Calculated properties

| Crystal | Space group | System | experiment | Method | Remark | Result |
|---|---|---|---|---|---|---|
| Zr4Co7Ge6 | Im-3m | Hf substituting for Zr, 1 in 8 | - | DFT-PBE | - | density of states within about 0.4 eV of the Fermi level 0.529 states/eV per atom |
| C1 N3 Nb3 Ta1 | P4mm | W(Ta), 1/4 substitution | - | PET-OMat-S (machine-learned potential) | - | substitution energy 1.95 eV |
| CdHg3Te4 | P-43m | - | - | PET-OMAD-S (machine-learned potential) | - | highest zone-centre vibration of the computed cell 142.2 cm⁻¹; energy of mixing from HgTe and CdTe in the F-43m structure 2.741 meV/atom |
| AlGaAs2 | P4/mmm | Si substituting for Al, 1 in 8 | - | RPBE | doubtful: it includes the strain energy of another functional's geometry | substitution energy 0.85 eV |
| S1 Se4 Sn2 Te3 Ti2 | - | 2D slab | - | DFT-PBEsol | doubtful: it includes the strain energy of another functional's geometry | energy of mixing from TiSnS2Se2 and TiSnTe2Se2 as such sheets -0.657 meV/atom |
| Mo3 W2 | C2/m | (100) slab, 12.9 Å thin film | - | DFT (LDA) | doubtful: it includes the strain energy of another functional's geometry | surface energy 3.42 J/m2 |
| Mo7 N8 W1 | Cm | neutral V(Mo) (site 4 of 5), vs. pure elements, 32 atoms/cell | - | PET-OMAD-S (machine-learned potential) | - | formation energy 1.44 eV |
| Ca1 Ge1 Sr1 | Pnma | (100) slab, 8.2 Å thin film | - | DFT-PBE | - | electron affinity 2.14 eV |
| Al1 Ga3 P4 | P3m1 | neutral V(P) (site 2 of 4), vs. pure elements, 32 atoms/cell | - | SevenNet-l3i5 (machine-learned potential) | - | formation energy 2.68 eV |
| NaBi | - | (110) film, about 7 Å thick ({100} on the underlying cubic axes), with Rb for the outermost Na | - | DFT-PBE | - | mean distance to the nearest neighbour 3.451 Å; height between the outermost atoms 7.227 Å; distance from a replaced site to the nearest atom of the rest of the film 3.705 Å |
| C2 Nb1 W1 | P-6m2 | neutral W(Nb), 32-site supercell | - | DFT (r2SCAN) | - | mean outward shift of the defect site's first shell of neighbours -0.031 Å; largest shift of a host atom 0.069 Å |
| α-MoO3 | Pnma | - | formation enthalpy -745 kJ/mol (orthorhombic, 298 K) | DFT-PBE | doubtful: it includes the strain energy of another functional's geometry | formation energy -1.90 eV/atom |
| Au1 H4 Li3 O4 | Cm | 2D slab, 1 monolayer | - | MACE-MPA-0+D3(BJ) (machine-learned potential) | - | cleavage energy 1.07 J/m2 |
| YSc | P-6m2 | (11-20) surface, 6.9 Å film | - | DFT-PBEsol | - | surface energy 1.15 J/m2 |
| Cu1 F4 In1 | C2/m | - | - | DFT-PBEsol | doubtful: the gap is so narrow that the bands may be crossed or inverted | theoretical band gap 0.14 eV |
| Ge5 Si7 | P3m1 | neutral V(Ge) (site 4 of 5), 36-site supercell | - | PBE0 | - | theoretical gap between filled and empty levels 0.000 eV |
| rutile MgF2 | P42/mnm | (110) surface, 13.1 Å film | - | DFT-PBE | - | electron affinity 2.85 eV |
| Ni5 Pt1 | C2/m | (100) slab, 18.4 Å thin film | - | DFT-PBEsol | - | mean distance to the nearest neighbour 2.462 Å; distance between the film's outermost nuclei 16.40 Å; shortest distance between two atoms 2.418 Å |
| alpha-quartz SiO2 | - | (0001) slab, 12.7 Å thin film | SiO2 (amorphous): electron affinity 0.9 eV (300 K, approximate) | HSE06@PBE | - | electron affinity 4.05 eV |
| Al1 As1 Ga1 Sb1 | Pm | Ge(Ga) (site 2 of 2), 12.5% Ge-doped | - | DFT (r2SCAN) | - | lattice constant a 6.890 Å; lattice constant b 4.170 Å; lattice constant c 7.252 Å; mean distance from the doped site to its 4 nearest neighbours 2.603 Å; change in volume per atom 0.555 % |
| PtPdSi2 | Pmc21 | Bi substituting for Si (next to 4 Pd, 2 Pt and 2 Si), 1 in 16 | - | DFT (LDA) | - | lattice constant a 3.559 Å; lattice constant b 5.997 Å; lattice constant c 5.588 Å; mean distance from the doped site to its 8 nearest neighbours 2.766 Å; change in volume per atom 3.171 % |
| ScGa2AlN4 | P-42m | neutral Sc-on-Al antisite, 32-atom cell | - | DFT-PBEsol | - | mean outward shift of the defect site's first shell of neighbours 0.153 Å; largest shift of a host atom 0.153 Å |
| Ag1 Cu4 Ni1 | Cm | (010) slab, 7.4 Å thin film | - | DFT-PBE | - | work function 4.50 eV |
| Ga1 In1 S2 | Pmn21 | (100) slab, 7.5 Å thin film | - | r2SCAN+D3(BJ) | - | ionization potential 6.11 eV |